Computed values

formula	case	method	remark	¹¹⁵In quadrupolar coupling constant C_Q [MHz]
InGaZnO4 in a low-density amorphous state at 5.24 g/cm³	In atom (bonded to 5 O at 2.09 to 2.15 Å), undefected host, quenched structure no. 7	LAK on r2SCAN geometries	such values missed their lab check, which had only other elements; a learned potential made the glass	-160